DFT results

baddeleyite-type hafnium dioxide, boron in an interstitial position (B(i)), net spin 0 μB at charge +1 and 1 μB at charge 0
functional: HISS + one-dimensional multiphonon theory with HSE06 coupling
remark: one charge is never the lowest (negative U); from an extrapolated curve; near or past the s-wave limit, so it only shows fast capture; such values missed their lab check badly, and real capture can be far faster
electron-capture cross section of the +1 charge state at 300 K, direct multiphonon process: 6.2e-13 cm²

Si on the Al site at the Σ3 (111)[1-10] symmetric tilt grain boundary of CsCl-type RuAl, 1.62 solute atoms per nm²
functional: PBEsol + Landauer transport
remark: the same calculation in r2SCAN missed its lab check on pure metals' clean boundaries; the solute hardly binds there; the solute's site lies off the boundary plane; may not be converged
increase in resistance-area product over the clean boundary: -0.050 fΩ m²
area-specific resistance: 1.45 fΩ m²
mean electron reflectance: 66.7 %
G/A (Landauer): 0.4601 ×10¹⁵ S/m²

[VF5(OH)]⁻ dissolved in water, octahedral, singlet
functional: ωB97M-V/SMD//B3LYP-D4 with no outer waters
intrinsic atomic orbital partial charge on vanadium: 1.74 e
average F ligand charge (IAO): -0.51 e
intrinsic atomic orbital (IAO) charge of the hydroxo ligand: -0.21 e
intrinsic atomic orbital (IAO) charge of the most positive hydrogen: 0.436 e

layered hexagonal (held flat) Al0.75Sc0.25N with compensating vacancies on 4.17% of the cation sites and compensating vacancies on 4.17% of the N sites, stress-free, one quasi-random Al34Sc12N46 cell
functional: DFT (PBEsol)
remark: not checked against measurements
energy relative to the wurtzite phase: 38.7 meV per formula unit

nickel monoaluminide (NiAl) [Pm-3m], in tension along [110], other stresses relaxed
functional: RPBE
true tensile stress at 1% strain: 1.81 GPa
true tensile stress at 2.5% strain: 4.55 GPa
true tensile stress at 5% strain: 8.90 GPa
true tensile stress at 7.5% strain: 12.7 GPa

CCHCO/Co(0001)
functional: r²SCAN+rVV10//rev-vdW-DF2
remark: the same calculation in rev-vdW-DF2 missed its lab check
formation energy relative to CH4(g), H2O(g) and H2(g): 5.01 eV

initially bare α-Al2O3(0001), after adsorbing 10.2 HCl per nm², 1.37 nm² cell
functional: r²SCAN+rVV10
remark: a rebuilt layer, which a real surface needn't reach; from a provisional projection
mean ICOHP per H–O bond, added H with 1 O neighbours: -9.16 eV
mean hydrogen–oxygen bond order (ICOBI) for added hydrogen bound to 1 O: 0.75

SiCl + SiCl3 dissociation channel of the isolated Si(SiCl3)Cl molecule
functional: CCSD(T)//ωB97X-D3(BJ)
remark: not checked against measurements
D_0: 2.56 eV